| Formula | Space group | Case | Functional | Result |
|---|---|---|---|---|
| monoclinic ordered Sn<sub>0.5</sub>Si<sub>0.5</sub>O<sub>2</sub> | C2 | - | revPBE | computed lowest direct bandgap 2.994 eV |
| monoclinic MgScGaSnN<sub>4</sub> | Pm | - | GW (G₀W₀@PBE) | computed lowest direct bandgap 2.234 eV |
| tetragonal Ag<sub>3</sub>In<sub>4</sub> | I4/mmm | +3% (001) biaxial strain, out-of-plane dimension fixed | PBE+D3(BJ) | computed energy band gap 0.00 eV |
| LaPd2Sb2 | P4/nmm | -1% biaxial strain in the (100) plane | GGA-PBEsol | atomic volume 22.1 Å³ per atom |